Calculated properties

According to r2SCAN meta-GGA, interstitial O (Oᵢ) diffusion in Ta₂C (P3̄m1) (highest TS for 2D diffusion in the (001) plane, O coordination: 3 Ta + 1 C) has an energy ħω of the lower of the two O modes transverse to the diffusion path (frozen lattice) of 81 meV and a higher vibrational energy ħω of O perpendicular to the migration path (host atoms fixed) of 89 meV.

At the LAK on r2SCAN geometries level, an O atom (bonded to 2 In, 1 Ga and 1 Zn; 3.53 Å from the defect) at an O vacancy (charge +2; the missing O was bonded to 2 In and 1 Ga; nearest metals In at 2.2 Å, Ga at 2.8 Å, In at 3.0 Å, Zn at 3.2 Å and Ga at 3.3 Å) in a-InGaZnO (In:Ga:Zn = 1:3:2) (remark: such values missed their lab check; a learned potential made the glass) shows a ¹⁷O C_Q of -3.08 MHz.

At the DFT (PBEsol) level, the band of the in-plane vibration of H bonded to three Ru (2 modes per cell) at the reacting site after the step Me* → CH2* + H* (earlier: Me is adsorbed alone) on clean Ru(0001) (1.0 nm² per periodic cell) (remark: not checked against measurements; the product may have lower forms) shows an infrared band strength per cell for out-of-plane polarisation of 0.1 km/mol.

At the rev-vdW-DF2 level, an ordered monolayer of the phosphonic acid C18H39O3P (R-PO(OH)2 → RPO3H* + ½ H2, R = octadecyl) on clean Ta(110) (molecular coverage 5.21 nm⁻², 2 per periodic cell) shows an average number of bonds anchoring the adsorbate to the surface of 3 per molecule.

According to r2SCAN on r2SCAN+rVV10 geometries, a C atom (in C2H6AlO; bonded to 3 H and C) of the adsorbed product of the step O-AlEt2* + H2O → O-AlEt(OH)* + C2H6 (earlier: AlEt3 monomer binds at O-H and loses Et as C2H6) on OH-terminated amorphous Ta₂O₅ (4.7 OH nm⁻²) (0.79 nm⁻² coverage) (remark: one small patch, and a learned potential made the glass; the surface is metastable, as it has a lower form; the product may have lower forms) has a ground-state partial charge on C from Bader analysis of 0.07 e, a net Bader charge of the core-ionized carbon atom, core-hole charge included of -1.10 e and a gain in QTAIM electron population of the adsorbate due to the core hole (exaggerates the charge transfer) of 0.08.

According to r2SCAN with semicore states, an O atom (bonded to 3 In and 1 Zn at 2.04 to 2.34 Å) in amorphous In-Zn oxide (In:Zn = 5:1) (defect-free, quenched sample 5) (remark: such values missed their lab check; a learned potential made the glass; the sign means little, as η is near 1) has a ¹⁷O C_Q of 2.54 MHz.

At the HSE06 hybrid DFT level, the (V_C–Hᵢ) defect complex in 4H-SiC (P6₃mc) (h configuration on the C sublattice, M(q = +3) = 0 μ_B, M(q = +2) = 1 μ_B, with the q = +3 state metastable) (remark: one charge is never the lowest (negative U); the carrier changes its orbital on the way; one vibration describes it poorly; such barriers missed their lab check, and real ones can be far lower) shows a classical barrier for hole capture at charge state +2 (configuration-coordinate diagram) of 0.04 eV and a Marcus barrier for hole capture in charge state +2 of 0.01 eV.

According to HSE06 on r2SCAN geometries, an O atom (bonded to 4 In; 3.08 Å from the defect) at an O vacancy holding one H (charge -1; as H on metal; the missing O was bonded to 2 In and 1 Ga; nearest metals In at 1.6 Å, In at 2.1 Å, Ga at 2.4 Å, Zn at 3.6 Å and In at 3.9 Å) in a-InGaZnO (In:Ga:Zn = 10:1:1) (remark: such values missed their lab check; a learned potential made the glass; it may ionize in a larger cell; metals trap two of the electrons, and in HSE06 such forms are almost never as stable as charge +1) has a ¹⁷O C_Q of -3.13 MHz.